DFT results

full matrix elements in PBEsol, on HSE06's bands gives antifluorite K2Se in Fm-3m a full-matrix-element hole mobility of 0 cm²/(V s).
full matrix elements in PBEsol, on HSE06's bands predicts that AlLiMg$_2$Te$_4$ in I$\bar{4}$, no. 82 (carriers: holes) has a full-matrix-element hole mobility of 44 cm²/(V s).
full matrix elements in PBEsol, on HSE06's bands gives AlLiTe$_2$ in I$\bar{4}$2d, no. 122 (carriers: holes) a full-matrix-element hole mobility of 110 cm²/(V s).
full matrix elements in PBEsol, on HSE06's bands predicts that BeClI in P4$_2$/nmc, no. 137 (carriers: holes) has a full-matrix-element hole mobility of 13 cm²/(V s).
full matrix elements in PBEsol, on HSE06's bands gives Al$_2$Mg$_2$SSe$_4$ in P$\bar{3}$m1, no. 164 a full-matrix-element hole mobility of 26 cm²/(V s).
full matrix elements in PBEsol, on HSE06's bands gives zinc-blende BeS in F-43m (carriers: holes) a full-matrix-element hole mobility of 140 cm²/(V s).
full matrix elements in PBEsol, on HSE06's bands predicts that HNa in P6$_3$/mmc, no. 194 (carriers: holes) has a full-matrix-element hole mobility of 53 cm²/(V s).
full matrix elements in PBEsol, on HSE06's bands predicts that 2H-I$_2$Pb in P$\bar{3}$m1, no. 164 has a full-matrix-element hole mobility of 23 cm²/(V s).
full matrix elements in PBEsol, on HSE06's bands predicts that KMgH3 in Pm-3m (carriers: holes) has a full-matrix-element hole mobility of 200 cm²/(V s).
full matrix elements in PBEsol, on HSE06's bands predicts that cubic H$_3$MgRb (carriers: holes) has a full-matrix-element hole mobility of 260 cm²/(V s).
full matrix elements in PBEsol, on HSE06's bands predicts that BiNaSe$_2$ in R$\bar{3}$m, no. 166 (carriers: holes) has a full-matrix-element hole mobility of 10 cm²/(V s).
full matrix elements in PBEsol, on HSE06's bands predicts that BeTe in P6$_3$mc, no. 186 has a full-matrix-element hole mobility of 620 cm²/(V s).